Simulation summary

La6MgIn in P4/mmm was studied in r²SCAN, where its rigidity modulus equals 20 GPa and its elastic modulus equals 50 GPa.
Within r²SCAN, Na₂HgSiO₄ in I-4 is found to have a rigidity modulus of 24 GPa and an elastic modulus of 65 GPa.
Within r²SCAN, Mg₄PdCu in I422 is found to have a rigidity modulus of 26 GPa and an elastic modulus of 69 GPa.
Within r²SCAN, NaAl₄W₃Re₄O₂₇ in P2₁ is found to have a rigidity modulus of 91 GPa and an elastic modulus of 225 GPa.
Within r2SCAN+rVV10, K₂LiCoH₆ in Pnnm is found to have a rigidity modulus of 16 GPa and an elastic modulus of 39 GPa.
BeSiSe₃ in Cc was studied in r2SCAN+rVV10, where its rigidity modulus equals 33 GPa and its elastic modulus equals 79 GPa.
Within r²SCAN, Zn2AuInTe4 in I-42m is found to have a rigidity modulus of 20 GPa and an elastic modulus of 53 GPa.
MgS in P4₂/mnm was studied in r²SCAN, where its rigidity modulus equals 12 GPa and its elastic modulus equals 34 GPa.
Within r²SCAN, Sm2B4O9 in P-1 is found to have a rigidity modulus of 89 GPa and an elastic modulus of 224 GPa.
Within r²SCAN, NbNi₂Zn in P6₃/mmc is found to have a rigidity modulus of 65 GPa and an elastic modulus of 176 GPa.
GaAl₃As₄ in P6₃mc was studied in r2SCAN+rVV10, where its rigidity modulus equals 45 GPa and its elastic modulus equals 113 GPa.
FeBeGe in I4mm was studied in r²SCAN, where its rigidity modulus equals 145 GPa and its elastic modulus equals 346 GPa.
Within r2SCAN+rVV10, Tl4Si2Te5Se in P-1 is found to have a rigidity modulus of 8 GPa and an elastic modulus of 20 GPa.
KBaBi₂O₆ in Fm-3m was studied in r²SCAN, where its rigidity modulus equals 77 GPa and its elastic modulus equals 192 GPa.
Within r²SCAN, Zr₈N₇ in C2/m is found to have a rigidity modulus of 134 GPa and an elastic modulus of 338 GPa.
orthorhombic ZnSnN₂ in Pna2₁ was studied in r²SCAN, where its rigidity modulus equals 70 GPa and its elastic modulus equals 183 GPa.
Within r²SCAN, Mg₄O in R-3m is found to have a rigidity modulus of 33 GPa and an elastic modulus of 84 GPa.
Within r²SCAN, HfRh₃B in Pm-3m is found to have a rigidity modulus of 111 GPa and an elastic modulus of 289 GPa.
Within r²SCAN, MnGaO₃ in Pmma is found to have a rigidity modulus of 60 GPa and an elastic modulus of 153 GPa.
Within r2SCAN+rVV10, KNdTi₂O₆ in Fm-3m is found to have a rigidity modulus of 123 GPa and an elastic modulus of 306 GPa.
Within r2SCAN+U, K₂NpO₄ in I4/mmm is found to have a rigidity modulus of 30 GPa and an elastic modulus of 79 GPa.
Cu₂Ta₄O₁₁ in Ama2 was studied in r²SCAN, where its rigidity modulus equals 48 GPa and its elastic modulus equals 133 GPa.
Within r2SCAN+U, Co₃Cm₅NbO₁₃ in P2₁ is found to have a rigidity modulus of 59 GPa and an elastic modulus of 158 GPa.
Hf₂Al₃C₄ in P6₃/mmc was studied in r²SCAN, where its rigidity modulus equals 169 GPa and its elastic modulus equals 398 GPa.